DFT results

According to r2SCAN+rVV10, a surface Mo atom (bonded to H and 10 Mo; level with the adsorbate-free surface's top heavy atom; one of 2 alike) beside reacted BuSH (split into C4H9S (on Mo) and H (on Mo)) on pristine Mo(110) (coverage 0.89 × 10¹⁴ cm⁻²) (remark: other products may be lower) has a bond length Mo-H of 2.05 Å, a shortest bond length Mo-Mo of 2.67 Å and a longest bond length Mo-Mo of 3.14 Å.